Calculated properties

With G0W0@ωB97X-D3(BJ)//ωB97X-D3(BJ), we obtain for gaseous SiCl2(OH2) (name: aquadichlorosilicon) (remark: not checked against measurements) a binding energy of occupied level 10 (counted from the highest, with levels of like energy grouped) of 20.9 eV, a binding energy of occupied level 11 (counted from the highest, with levels of like energy grouped) of 24.6 eV, a binding energy of occupied level 12 (counted from the highest, with levels of like energy grouped) of 25.2 eV and a binding energy of occupied level 13 (counted from the highest, with levels of like energy grouped) of 34.6 eV. With G0W0@ωB97X-D3(BJ)//ωB97X-D3(BJ), we obtain for gaseous AsH2(OEt) (name: ethoxyarsine) (remark: not checked against measurements) a binding energy of occupied level 10 (counted from the highest, with levels of like energy grouped) of 20.1 eV, a binding energy of occupied level 11 (counted from the highest, with levels of like energy grouped) of 20.7 eV, a binding energy of occupied level 12 (counted from the highest, with levels of like energy grouped) of 24.2 eV and a binding energy of occupied level 13 (counted from the highest, with levels of like energy grouped) of 30.9 eV.